Simulation summary

TiAu4 [I4/m], Hf substituting for Au, 6.25% Hf by HSE06 -> D(E) averaged from about 0.4 eV below to about 0.4 eV above E_F 0.448 states/eV per atom
luzonite (Cu3AsS4) by HSE06 -> D(E) averaged from about 0.4 eV below to about 0.4 eV above E_F 0.013 states/eV per atom
ordered Hf0.25Zr0.5Ti0.25Si2 [Amm2, #38], Ta at the Zr position, site fraction 1/8 by PBEsol -> D(E) averaged from about 0.4 eV below to about 0.4 eV above E_F 0.296 states/eV per atom
Ta3Ir3RuAl [I4/mmm] by optB86b-vdW -> D(E) averaged from about 0.4 eV below to about 0.4 eV above E_F 0.708 states/eV per atom
Ga4Zn7Ag [P-3m1, #164], neutral Ag-on-Zn antisite (site 2 of 4), 48-site supercell by HSE06 -> D(E) averaged from about 0.4 eV below to about 0.4 eV above E_F 0.284 states/eV per atom
CoMn2B2 [Cmmm, #65], Ni at the Mn position, 12.5% Ni-doped by r²SCAN -> D(E) averaged from about 0.4 eV below to about 0.4 eV above E_F 0.470 states/eV per atom, spin polarisation near the Fermi level -9.52 %, total magnetic moment per cell 22.55 μB, largest single-site spin moment (m_max) 2.636 μB
Ga3Co2Fe3 [R3m, #160] by r²SCAN (remark: doubtful) -> D(E) averaged from about 0.4 eV below to about 0.4 eV above E_F 0.699 states/eV per atom, largest single-site spin moment (m_max) 2.937 μB
VZrHf2Se8 [P2/m, #10], Ta at the Hf position (site 1 of 2), site fraction 1/4 by BEEF-vdW -> D(E) averaged from about 0.4 eV below to about 0.4 eV above E_F 0.273 states/eV per atom, spin polarisation near the Fermi level 66.75 %, total magnetic moment per cell 3.006 μB, largest single-site spin moment (m_max) 1.633 μB
Al5Mo [R-3c, #167], Fe at the Al position (next to 9 Al and 3 Mo), 3.33% Fe-doped by LDA -> D(E) averaged from about 0.4 eV below to about 0.4 eV above E_F 0.271 states/eV per atom, spin polarisation near the Fermi level -19.07 %, total magnetic moment per cell 2.682 μB, largest single-site spin moment (m_max) 2.280 μB
Cu10HfY [Pmmm, #47], neutral Hf-on-Cu antisite (site 3 of 5), 24-site supercell by r²SCAN -> D(E) averaged from about 0.4 eV below to about 0.4 eV above E_F 0.526 states/eV per atom
PtTiTe4 [P-3m1, #164], neutral Te vacancy (next to 3 Pt), 24-site supercell by PBEsol -> D(E) averaged from about 0.4 eV below to about 0.4 eV above E_F 0.566 states/eV per atom
CdSe [Fm-3m], Te substituting for Cd, 1 in 16 by r²SCAN -> D(E) averaged from about 0.4 eV below to about 0.4 eV above E_F 0.152 states/eV per atom